DFT results

r2SCAN gives Li2BC in R3m a volume of 10.0 Å³ per atom.